First-principles data

- Cs3As5O9 (space group P31m), conduction electrons: HSE06+SOC thermopower S with 1e+18 carriers/cm³ at 900 K -588 μV K⁻¹, thermopower S with 1e+19 carriers/cm³ at 900 K -391 μV K⁻¹, thermopower S with 1e+20 carriers/cm³ at 900 K -203 μV K⁻¹, thermopower S with 1e+21 carriers/cm³ at 900 K -64 μV K⁻¹
- YIr4B4 (space group P42/n), holes: HSE06+SOC thermopower S with 1e+18 carriers/cm³ at 900 K 14 μV K⁻¹, thermopower S with 1e+19 carriers/cm³ at 900 K 14 μV K⁻¹, thermopower S with 1e+20 carriers/cm³ at 900 K 14 μV K⁻¹, thermopower S with 1e+21 carriers/cm³ at 900 K 13 μV K⁻¹